Simulation summary

Crystal  System  Method  Remark  Result
gaseous Fe(C5H4Br)(C5H5) (C5H4Br has SMILES Brc1ccc[cH-]1)  from the crystal with space group P21/c, 8 formula units per primitive cell  rev-vdW-DF2  -  dipole moment 1.89 D; average Fe–C bond length 2.031 Å
BH2F(ads) → BH2(ads) + F(ads) on the Rh(100) surface  -  harmonic transition-state theory on RPBE//rev-vdW-DF2  the path may rise further; only an estimate, as no saddle converged; further bonds break past the saddle  log10 k_f(200 °C) in s⁻¹ 12.0; log10 k_f(300 °C) in s⁻¹ 12.0; log10 k_f(400 °C) in s⁻¹ 12.0; base-10 logarithm of the per-site reverse rate constant in s⁻¹ at 300 °C and unit coverages 6.5; log₁₀ of the surface reaction probability per collision from the gas phase at 300 °C -2.1